* tetragonal ScPt8 in I4/mmm: r²SCAN atomic volume 15.5 Å³/atom
* monoclinic Mg4Cu in C2/m: r²SCAN calculated energy gap 0.00 eV
* rhombohedral Sr4MoO6 in R-3c: r²SCAN+rVV10 G 49 GPa, elastic modulus (E) 128 GPa
* tetragonal LiZrGa2 in P4/mmm: r²SCAN bulk elastic modulus 88 GPa
* double perovskite Ba2YSbO6 in Fm-3m: HSE06 calculated lowest direct bandgap 5.73 eV
* BiScO4 in P2/c, (101) surface: HSE06, as a correction to r²SCAN+rVV10 (remark: about 1.3 eV less on a face of like energy) ionization energy I from DFT-HSE06 8.00 eV, EA (HSE06) 5.40 eV
* Ba3Bi2MgO9 in P-3m1, (01-12) surface: r²SCAN+rVV10 ionization energy 5.69 eV
* HoRhO3 in Pnma: an optimally tuned hybrid (PBE-based) (remark: 4f levels left out) calculated smallest vertical gap minus fundamental gap at the optimally tuned hybrid level 0.00 eV, tuned SR EXX fraction 12.3 %, quadratic spread of the Wannier function used to tune the functional 1.27 Å²
* quartz-type GaAsO4: HSE06 formation energy -1.58 eV/atom; vs measured: formation enthalpy = -240.6 kcal/mol (298 K)
* tetragonal Al2SiTe (211) surface in I-42d: r²SCAN+rVV10 E_surf 0.89 J/m²
* Zn35MnO36 in P3m1: HSE06 calculated energy gap 1.85 eV
* orthorhombic YCu2Sb2 (010) surface in Cmcm: r²SCAN E_ads of OH (r2SCAN) -1.50 eV, Cl adsorption energy (r2SCAN) -2.22 eV, difference in adsorption energy (Cl minus OH) at the r2SCAN level -0.718 eV
* tetragonal In2BiAs in P-4m2: r²SCAN+rVV10 surface energy weighted by Wulff facet area fractions 0.496 J/m², proportion of the equilibrium particle surface occupied by the dominant facet type 63 %, ECS flatness 1, Wulff shape elongation 1.01, degree of sphericity of the equilibrium crystal habit 0.93, ΔEf (5 nm particle) -0.024 eV/atom
* orthorhombic CsAu3Ga2 in Pnma: r²SCAN bulk elastic modulus 64 GPa
* ZnSc2S4 thiospinel: DD-r²SCANH with spin-orbit coupling calculated energy gap 1.82 eV; vs measured: optical gap = 2.1 eV (spinel, optical absorption)
* cubic Rh7As in Fm-3m: r²SCAN G 128 GPa, elastic modulus (E) 329 GPa